Computed values

## Si(100)-(2×1), with one H on each dimer atom, etch step H2O2(g) → OH (on the site's neighbour Si) + OH (on the site's own Si), with the surface's Si-Si parted (the first reaction of H2O2 near the Si-O back bond of (*O)2(*SiH)SiH; O inserted in two of its back bonds), 1.18 nm² cell
rev-vdW-DF2//r²SCAN+rVV10 results
remark: not checked against measurements
ΔE_ads prior to reaction (< 0 when bound): -0.30 eV
reaction energy from separated reactants to product: -5.69 eV

## Si(001) with an overlayer of SiO2 (model 2), O atom (bonded to 2 Si at 1.61 to 1.65 Å with an angle of 149°; 3.4 Å from the defect's centre; 0.6 Å into the amorphous SiO2 from the interface) at a Si dangling bond (backed by three Si, a centre of the Pb family) (charge -1; 0.9 Å into the Si from the interface) in a stack
r²SCAN ΔSCF on HSE06 geometries results
remark: atoms' shifts narrowly missed their lab check; one small model of the interface
ΔE_B(O 1s) referenced to the average line position inside the a-SiO2 layer without the defect: -1.67 eV

## amorphous Ga-Zn oxide (Ga:Zn = 5:1), O atom (neighbours Ga at 1.89 Å (which has 5 O), Ga at 1.89 Å (4 O), Ga at 1.92 Å (3 O); 2.62 Å from the defect) at an O vacancy holding one H (charge 0; as H on metal; the missing O was bonded to 3 Ga; nearest metals Ga at 1.3 Å, Ga at 1.7 Å, Ga at 2.8 Å, Ga at 3.3 Å and Ga at 3.5 Å)
HSE06 on r²SCAN geometries results
remark: not checked against measurements; a learned potential made the glass; this form is never the stable one in HSE06
¹⁷O isotropic hyperfine coupling constant: -44.9 MHz
¹⁷O hyperfine tensor eigenvalue closest to zero: -35.5 MHz
intermediate-magnitude ¹⁷O A-tensor principal component: -35.8 MHz
¹⁷O HFC tensor principal value of greatest magnitude: -63.3 MHz

## O2 adsorbed on a bare TiN(100) slab, intact molecule, surface coverage 0.86 nm^-2
r²SCAN+rVV10 results
shortest O-Ti bond length between adsorbate and surface: 1.91 Å
largest O-O bond length change upon adsorption: 0.208 Å

## free-standing (110) slab of monoclinic (P21/c) HfO2 with 8 cation layers, double-sided HCl adsorption, 3 per side per 38 Å² cell
r²SCAN on r²SCAN+rVV10 geometries results
remark: not checked against measurements
surface formation energy (mean of both faces, relative to the crystal and free HCl at 0 K): -0.15 J/m²
relative energy (references: bulk monoclinic P21/c and free HCl, 0 K): -43.0 meV per cation
E_ads per HCl on the clean slab (negative if exothermic): -1.425 eV

## gas-phase dissociative electron attachment e⁻ + ZrEtCl2 → ZrEtCl⁻ + Cl
ωB97M-V//ωB97X-D3(BJ) results
remark: not checked against measurements
thermochemical reaction threshold ΔE(0 K): 4.52 eV

## an O vacancy near the interface of amorphous HfO2 on amorphous In2O3, 5.4 Å into the amorphous HfO2 from interface 1, total charge +1, reaction: H in the O vacancy → the vacancy + H on a nearby anion
r²SCAN + harmonic transition-state theory results
remark: one path at one site in one model; only H's modes are counted; no tunnelling; not checked against measurements
forward H/D kinetic isotope effect at 125 °C: 1.5
forward H/D kinetic isotope effect at 400 °C: 1.4

## amorphous In-Ga-Zn oxide (In:Ga:Zn = 1:1:4), O atom (neighbours Ga at 1.86 Å (which has 4 O), Zn at 1.94 Å (4 O), In at 2.21 Å (5 O); 2.61 Å from the defect) at an O vacancy (charge +2; the missing O was bonded to 2 In and 2 Zn; nearest metals Zn at 2.4 Å, In at 2.4 Å, In at 2.4 Å, Zn at 2.9 Å and Zn at 3.4 Å), 1 eV broadening, energy scale calibrated to ZnO's measured peak
r²SCAN with a full core hole results
remark: such values missed their lab check; a learned potential made the glass
E_onset (O K-edge, σ = 0.25 Mb): 531.95 eV
spectral centroid E_c of the oxygen K-edge absorption in the range 528 to 548 eV: 538.11 eV
O K-edge XAS peak position (1st of 2 peaks): 534.6 eV
position of the 2nd of 2 oxygen K-edge absorption peaks: 542.9 eV